Simulation summary

LiLaVAs₂ (Pmmm) ((100) in-plane biaxial strain of +2.4%) was studied in LDA, where its electronic density of states near the Fermi level (within about 0.2 eV) equals 0.711 states/eV per atom, its spin polarisation of the electronic states near the Fermi level equals 28.47 % and its highest spin magnetic moment among all atomic sites equals 1.591 μB.

Within GGA-PBE, Ag₃CuIn₄ (Pmm2) (+1.5% (001) biaxial strain, out-of-plane dimension fixed) is found to have an electronic density of states near the Fermi level (within about 0.2 eV) of 0.388 states/eV per atom.

Within GGA-PBEsol, GeZn2PSb (P4mm) (at 3 GPa) is found to have an electronic density of states near the Fermi level (within about 0.2 eV) of 0.340 states/eV per atom.

CoNiSi2As2 (R3m) (+1.2% shear strain between [1-100] and [11-20]) was studied in GGA-PBE, where its electronic density of states near the Fermi level (within about 0.2 eV) equals 0.456 states/eV per atom, its ΔE vs. the undeformed cell equals 0.137 meV/atom and its σ_shear equals 0.266 GPa.

TaVC₂ (R-3m) was studied in GGA-PBE, where its electronic density of states near the Fermi level (within about 0.2 eV) equals 0.419 states/eV per atom and its average Fermi velocity equals 4.799 10⁵ m/s.

Within r²SCAN, RuCoSi₂ (P2₁) (-4.5% (001) biaxial strain, out-of-plane dimension fixed) is found to have an electronic density of states near the Fermi level (within about 0.2 eV) of 0.632 states/eV per atom.

δ-WN (P-6m2) (on the lattice of WC) was studied in GGA-PBEsol, where its electronic density of states near the Fermi level (within about 0.2 eV) equals 0.495 states/eV per atom, its average Fermi velocity equals 7.118 10⁵ m/s, its ħω_p (directional average) equals 8.123 eV, its free-carrier plasma energy in the ab plane equals 7.776 eV, its unscreened plasma frequency along c equals 8.775 eV and its direction-averaged ρλ equals 5.497 10⁻¹⁶ Ω m².

TiWSi₄ (F222) was studied in MS2, where its electronic density of states near the Fermi level (within about 0.2 eV) equals 0.289 states/eV per atom.

HfZrTi₂Si₄ (Pmmm) was studied in optB88-vdW, where its electronic density of states near the Fermi level (within about 0.2 eV) equals 0.535 states/eV per atom.

Within optB88-vdW, WMo₂ (C2/m) is found to have an electronic density of states near the Fermi level (within about 0.2 eV) of 0.565 states/eV per atom.

Within GGA-PBE, AgCuAl₃ (P2/m) is found to have an electronic density of states near the Fermi level (within about 0.2 eV) of 0.276 states/eV per atom.

Within SCAN, Li₂AuSb (F-43m) is found to have an electronic density of states near the Fermi level (within about 0.2 eV) of 0.083 states/eV per atom.

NbTa₂Si₆ (C222) was studied in GGA-PBEsol, where its electronic density of states near the Fermi level (within about 0.2 eV) equals 0.366 states/eV per atom.

Within RPBE, CuVOSe (Pmm2) is found to have an electronic density of states near the Fermi level (within about 0.2 eV) of 0.549 states/eV per atom, an average Fermi velocity of 2.848 10⁵ m/s, a spin polarisation of the electronic states near the Fermi level of 67.51 % and a highest spin magnetic moment among all atomic sites of 1.711 μB.

SnSi₄CGe₄ (Imm2) was studied in vdW-DF-C09, where its electronic density of states near the Fermi level (within about 0.2 eV) equals 0.101 states/eV per atom.

IrPt₂ (Immm) (+3% (001) biaxial strain, out-of-plane dimension fixed) was studied in LDA (remark: doubtful: the average over energy may be far from the value at the Fermi level itself, and can even change the other way), where its electronic density of states near the Fermi level (within about 0.2 eV) equals 1.865 states/eV per atom.

Within r²SCAN, rutile vanadium dioxide is found to have an electronic density of states near the Fermi level (within about 0.2 eV) of 0.461 states/eV per atom, a spin polarisation of the electronic states near the Fermi level of 100 % and a highest spin magnetic moment among all atomic sites of 1.127 μB.

Ag₃AuCu₂Sn₂ (Pm) ((010) in-plane biaxial strain of +3%) was studied in revPBE, where its electronic density of states near the Fermi level (within about 0.2 eV) equals 0.264 states/eV per atom.

Within LDA, Zr₃VC₄ (Pm-3m) ((110) in-plane biaxial strain of -2%) is found to have an electronic density of states near the Fermi level (within about 0.2 eV) of 0.326 states/eV per atom, a ΔE vs. the undeformed cell of 16.91 meV/atom and an avg. in-plane stress (+ = tension) of -12.06 GPa.

Within RPBE, Ba2CuWO6 (I4/mmm) is found to have an electronic density of states near the Fermi level (within about 0.2 eV) of 0.261 states/eV per atom and a highest spin magnetic moment among all atomic sites of 0.000 μB.

NbW₂CN₂ (P-6m2) (under uniaxial strain of +2.4% in the [0001] direction, other dimensions fixed) was studied in GGA-PBEsol, where its electronic density of states near the Fermi level (within about 0.2 eV) equals 0.307 states/eV per atom.

Within GFN1-xTB (tight binding), a freestanding sheet of NbWSe₄ (biaxially strained in plane by +1%) is found to have an electronic density of states near the Fermi level (within about 0.2 eV) of 0.700 states/eV per atom, a ΔE vs. the undeformed cell of 1.762 meV/atom and an avg. in-plane σ2D (tension > 0) of 0.819 N/m.

VMoS₃Se (P3m1) (lattice parameters set to NbMoS₃Se values) was studied in rev-vdW-DF2, where its electronic density of states near the Fermi level (within about 0.2 eV) equals 0.267 states/eV per atom, its spin polarisation of the electronic states near the Fermi level equals -40.34 % and its highest spin magnetic moment among all atomic sites equals 0.763 μB.

Within GGA-PBEsol, vanadium mononitride (VN) (P6₃/mmc) (-3% (0001) biaxial strain, out-of-plane dimension fixed) is found to have an electronic density of states near the Fermi level (within about 0.2 eV) of 0.344 states/eV per atom, an average Fermi velocity of 3.184 10⁵ m/s, a ΔE vs. the undeformed cell of 40.13 meV/atom and an avg. in-plane stress (+ = tension) of -27.16 GPa.

Within optB88-vdW, Ta₃Zr₂C₅ (I4/mmm) is found to have an electronic density of states near the Fermi level (within about 0.2 eV) of 0.304 states/eV per atom.

Within revTPSS, FeCo (P-6m2) (on the lattice of FePd) is found to have an electronic density of states near the Fermi level (within about 0.2 eV) of 1.963 states/eV per atom, an average Fermi velocity of 1.800 10⁵ m/s, a spin polarisation of the electronic states near the Fermi level of -83.51 % and a highest spin magnetic moment among all atomic sites of 2.886 μB. Experimentally, unstrained Fe0.5Co0.5 (B2, Pm-3m) has an ordered moment of 3 μB (for Fe, ordered alloy, approximate value, polarised neutron diffraction).

NiAs-type SnCu (P63/mmc) (+1% uniaxial strain along [0001], other dimensions held) was studied in LAK, where its electronic density of states near the Fermi level (within about 0.2 eV) equals 0.293 states/eV per atom and its average Fermi velocity equals 11.69 10⁵ m/s.

PtAl (R-3m) was studied in r²SCAN, where its electronic density of states near the Fermi level (within about 0.2 eV) equals 0.245 states/eV per atom and its average Fermi velocity equals 10.56 10⁵ m/s.

A15 Mo₃Ir ((110) in-plane biaxial strain of -1.5%) was studied in GGA-PBEsol, where its electronic density of states near the Fermi level (within about 0.2 eV) equals 1.157 states/eV per atom, its ΔE vs. the undeformed cell equals 9.993 meV/atom and its avg. in-plane stress (+ = tension) equals -6.978 GPa.

Within GGA-PBE, Ga₃NPAs (P3m1) is found to have an electronic density of states near the Fermi level (within about 0.2 eV) of 0.089 states/eV per atom.

RhCuAl₄ (P4/mmm) was studied in GGA-PBE, where its electronic density of states near the Fermi level (within about 0.2 eV) equals 0.453 states/eV per atom.

Within GGA-PBE, Pt2GeSi (P21) is found to have an electronic density of states near the Fermi level (within about 0.2 eV) of 0.228 states/eV per atom.